Simulation summary

With GGA-PBEsol, we obtain for the Sc-Cu compound ScCu5 in #216 a lowest optical phonon at the zone centre (negative if imaginary) of 92.05 cm⁻¹. Calculations on Cs2InF5 in P4/mmm (+1.5% biaxial strain in the (001) plane, other dimensions held) with RS-DDH yield a theoretical band gap of 9.83 eV. With r²SCAN, we obtain for the Cs-Mg-Cd-Sn compound Cs4MgCdSn2 in #12 a shear modulus (Hill average) of 4.99 GPa, a Young's modulus (Hill average) of 13.13 GPa, a Poisson's ratio (Hill average) of 0.314, a longitudinal speed of sound in a polycrystal of 2.153 km/s and a transverse speed of sound in a polycrystal of 1.121 km/s. With GW (G₀W₀@r2SCAN), we obtain for GaAlPAs in #25 (ε_biax = -1% in the (001) plane) a theoretical smallest direct gap of 2.270 eV. Calculations on Sn5Ge4Si7 in #6 with HSE yield a theoretical band gap of 0.00 eV. With r²SCAN, we obtain for Nb3B4 (niobium boride) in #71 a density of states within about 0.2 eV of the Fermi level of 0.279 states/eV per atom. With mBJ, we obtain for Ca2OsBiO6 in R-3 (-3% biaxial strain in the (0001) plane) a largest spin moment on one atom of 2.395 μB and a median energy of the optical transitions of 6.229 eV. With HSE, we obtain for the La-Cu-Sn compound La3Cu2Sn4 in #12 (ε_biax = +2% in the (100) plane) a density of states within about 0.2 eV of the Fermi level of 0.303 states/eV per atom, an energy relative to the unstrained cell of 9.847 meV/atom and a mean in-plane stress, positive in tension of 2.853 GPa. With GGA-PBEsol, we obtain for the Hf-Cr-Mn compound Hf2CrMn in #225 a net magnetic moment of 0.62 μB per atom. With GGA-PBEsol, we obtain for RbRhS2 (rubidium rhodium sulfide) in #166 a formation energy of -0.80 eV per atom. With HSE, we obtain for BaSrLaTaO6 in Cm (+1.5% uniaxial strain along [001]) a volume of 15.7 Å³ per atom. With LDA, we obtain for Al3GaNPAs2 in #8 (remark: doubtful: it includes the strain energy of another functional's geometry) a formation energy of -0.57 eV per atom. Calculations on Pt3ZnPbSb (platinum zinc lead antimonide) in #8 with GGA-PBEsol yield a density of states within about 0.4 eV of the Fermi level of 0.369 states/eV per atom and an energy relative to the Amm2 order of -9.183 meV/atom. Calculations on CaEuFe4Si4 (calcium europium iron silicide) in #65 (ε_biax = -1% in the (010) plane) with GGA-PBEsol yield a density of states within about 0.2 eV of the Fermi level of 1.263 states/eV per atom, a spin polarisation near the Fermi level of 2.11 %, a largest spin moment on one atom of 6.553 μB, an energy relative to the unstrained cell of 1.527 meV/atom and a mean in-plane stress, positive in tension of -1.706 GPa. Calculations on Ag3Zn2F7 (silver zinc fluoride) in #139 (P = 16 GPa) with optB88-vdW yield a theoretical band gap of 1.27 eV. Calculations on HfCrN in P4/nmm with LDA yield a formation energy of -1.41 eV per atom.